trigonal ZnCd₅Te₆ (P31m), +1% equibiaxial strain in (0001) | HSEsol | computed band gap 1.42 eV